a-InGaZnO4 obtained at a quenching rate of 270 K ps⁻¹, In atom (neighbours O at 2.05, 2.07, 2.17, 2.24 and 2.26 Å; nearest metal Ga at 3.11 Å; 2.27 Å from the defect) at an O vacancy (charge +2; the missing O was bonded to 3 In; nearest metals In at 2.3 Å, In at 2.5 Å, In at 2.7 Å, In at 3.2 Å and Ga at 3.5 Å); LAK ΔSCF on r2SCAN geometries (remark: not checked against measurements; a learned potential made the glass; without the cell's charged background, about 0.2 eV higher per unit of positive charge); core-level In 3d binding-energy shift (relative to its element's mean in the defect-free film) 0.04 eV